Calculated properties

With HSE06, we obtain for the (11-20) facet of Al2Ga3Y (space group #164) (11.3 Å film) a computed E_gap of 0.00 eV.

With HSE06, we obtain for rhodium-site silver in Pd13Rh2 (space group #2) (1 in 4) a DOS within ~0.4 eV of EF of 0.623 states/eV per atom and a spin polarisation near the Fermi level of -69.44 %.

Calculations on Mg substituting for In (site 4 of 5) in In5BN3P3 (space group P3m1) (5% Mg) with r²SCAN yield a DOS within ~0.4 eV of EF of 0.072 states/eV per atom.

With MACE-MPA-0 (machine-learned potential), we obtain for a neutral tin interstitial in SnTl2MgTe4 (space group #121) (32-atom cell, from the pure elements) a formation enthalpy of 0.54 eV.

With GGA-PBEsol, we obtain for Al2Ag3Au8 (space group #65) a computed E_gap of 0.00 eV.

With HSE03, we obtain for Pt6Ge3Si (space group Amm2) a computed E_gap of 0.00 eV.

Calculations on neutral germanium on the iron site (site 2 of 2) in AlFe6Ge (space group #187) (24-atom cell, from the pure elements) with PET-OMat-S (machine-learned potential) yield a formation enthalpy of 0.66 eV.

With AM05, we obtain for neutral aluminum on the arsenic site (site 3 of 5) in Al2Ga5As5Sb2 (space group #1) (28-atom cell, from the pure elements) (remark: doubtful: it includes the strain energy of another functional's geometry) a formation enthalpy of 2.91 eV.

With PET-MAD-S 1.6 (machine-learned potential), we obtain for N substituting for C (next to 3 Hf and 3 Ta) in V2HfTa2C5 (space group R3m) (1 in 20) an energy of substitution of -1.51 eV.

With rev-vdW-DF2, we obtain for the (1 1 0) facet of ordered Cd0.5Zn0.5S (space group #31) (3.4 Å film) (remark: doubtful: it includes the strain energy of another functional's geometry) an E_surf of 0.41 J/m².

With HSE06, we obtain for Zn2Hg2SeTe2S (space group P1) a computed E_gap of 0.84 eV.

Calculations on the (11-20) surface of BaPdP (space group P-6m2) (10.4 Å film) with r²SCAN yield a computed E_gap of 0.00 eV.

With HSE06, we obtain for AgPt2Mg4 (space group #166) a DOS within ~0.4 eV of EF of 0.299 states/eV per atom.

With GGA-PBEsol, we obtain for molybdenum-site bismuth (site 2 of 2) in Mo2Zn3O9 (space group #11) (1 in 4) an energy of substitution of 7.44 eV.

Calculations on Cs2KI3 (space group P-3m1) with HSE06 yield a volume per atom of 54.7 Å³/atom.

With SOGGA, we obtain for InCo3Sc2 (space group #194) (remark: doubtful) a net spin moment of 0.33 μ_B/atom.

Calculations on BeLi2SiSe4 (space group #82) with optB86b-vdW (remark: doubtful: it includes the strain energy of another functional's geometry) yield an E_f of -0.88 eV atom⁻¹.

Calculations on a neutral N-on-P antisite (next to 4 Al) in Ga3Al2N2P3 (space group I-4m2) (50-atom cell, from the pure elements) with r2SCAN+D4 yield a formation enthalpy of -1.43 eV.

Calculations on a slab cut parallel to the (001) plane of Cu8AgPt3 (about 13 Å thick ({111} on the underlying cubic axes), with Ni for the outermost Cu) with GGA-PBEsol (remark: doubtful) yield a largest on-site spin moment of 0.276 Bohr magnetons.

With optB88-vdW, we obtain for selenium-site chlorine in Pt3Rb2Se4 (space group #69) (6.25% Cl) a computed width of the largest electronic gap close to EF of 0.568 eV and a computed electronic gap between occupied and empty levels of 0.000 eV.

With MACE-MPA-0+D3(BJ) (machine-learned potential), we obtain for ordered Rb0.75K1.25PdSSe (space group #1) an E_f of -0.96 eV atom⁻¹.

With PET-OMat-S (machine-learned potential), we obtain for a neutral Al vacancy (next to 4 P) in GaAl3P3Sb (space group P3m1) (32-atom cell, from the pure elements) a formation enthalpy of 3.95 eV.

Calculations on a neutral sulfur monovacancy (site 2 of 2) in RhLa6P2S3 (space group #12) (36-atom cell) with r²SCAN yield an average outward movement of the atoms coordinating the defect site of 0.040 Å and a maximum atomic displacement in the host lattice of 0.078 Å.

With PET-OMAD-S (machine-learned potential), we obtain for platinum-site sodium (site 3 of 3) in tetragonal AlPt3 (space group #127) (1 in 24) (remark: doubtful: a label or description may not fit the structure that was computed) an energy of substitution of 1.18 eV.